DFT results

| formula | space group | functional | result |
|---|---|---|---|
| TiTaN2 | P4/mmm | r²SCAN | interband ε2 (0.5 eV) 31; interband ε2 (0.75 eV) 11; interband ε2 (1 eV) 6.3; interband ε2 (1.25 eV) 5.8; interband ε2 (1.5 eV) 5.0; interband ε2 (2 eV) 2.7 |
| La2RhAuC | P4/mmm | r²SCAN | interband ε2 (3 eV) 6.1; interband ε2 (5 eV) 7.6 |
| InHf4S8 | R-3m, No. 166 | r2SCAN+rVV10 | interband ε2 (3 eV) 13; interband ε2 (5 eV) 4.2 |
| Ni5Zn2Al | I4/mmm, No. 139 | r²SCAN | interband ε2 (3 eV) 8.3; interband ε2 (5 eV) 9.1 |
| Ba2Au15In2 | R-3m, No. 166 | r²SCAN | interband ε2 (3 eV) 8.8; interband ε2 (5 eV) 5.0 |
| BaCa2LaPt | P4/mmm, No. 123 | r²SCAN | interband ε2 (0.5 eV) 49; interband ε2 (0.75 eV) 29; interband ε2 (1 eV) 25; interband ε2 (1.25 eV) 21; interband ε2 (1.5 eV) 14; interband ε2 (2 eV) 13 |
| Pt7Al2Sn | I4/mmm | r²SCAN | interband ε2 (3 eV) 13; interband ε2 (5 eV) 5.9 |
| Cu3Au7 | C2/m | r²SCAN | interband ε2 (3 eV) 7.7; interband ε2 (5 eV) 4.9 |
| Y4RuPt3 | P4/mmm, No. 123 | r²SCAN | interband ε2 (3 eV) 7.3; interband ε2 (5 eV) 11 |
| Ca2Ni4GeSb3 | P-4m2, No. 115 | r²SCAN | interband ε2 (0.5 eV) 59; interband ε2 (0.75 eV) 29; interband ε2 (1 eV) 28; interband ε2 (1.25 eV) 18; interband ε2 (1.5 eV) 13; interband ε2 (2 eV) 9.0 |
| PtZnSb | F-43m | r²SCAN | interband ε2 (0.5 eV) 10; interband ε2 (0.75 eV) 18; interband ε2 (1 eV) 15; interband ε2 (1.25 eV) 12; interband ε2 (1.5 eV) 11; interband ε2 (2 eV) 9.1 |
| Ag6Zn12Al | R-3, No. 148 | r²SCAN | interband ε2 (0.5 eV) 101; interband ε2 (0.75 eV) 101; interband ε2 (1 eV) 71; interband ε2 (1.25 eV) 61; interband ε2 (1.5 eV) 53; interband ε2 (2 eV) 30 |